Computed values

compound & system & method & remark & result \\
\hline
C on O's site with added H near the interface of amorphous SiO2 on amorphous InGaZnO4 & 6.7 Å into the amorphous InGaZnO4 from interface 2 & hybrid DFT (HSE06) & one site in one model; one charge is only metastable; the glass itself may hold the carrier; the passivant doesn't stay bonded at the defect; a nearby site is lower; a lower state of another sort isn't counted; includes a wider rearrangement of the stack; an unsure charge correction; its depth differs with its charge; this method missed its lab check & (+7/+5) charge transition level above the a-InGaZnO₄ VBM 2.79 eV; (+7/+3) charge transition level above the a-InGaZnO₄ VBM 2.66 eV \\
oxygen-vacancy–sulfur complex near the interface of an amorphous Al₂O₃ film on amorphous InGaZnO₄ & a-InGaZnO₄ side of interface 2, d = 0.7 Å & DFT (r2SCAN) & one site in one model; the glass itself may hold the carrier; the passivant doesn't stay bonded at the defect; includes a wider rearrangement of the stack; an unsure charge correction; its depth differs with its charge; the same calculation in HSE06 missed its lab check & (+6/0) charge transition level above the a-InGaZnO₄ VBM 1.32 eV \\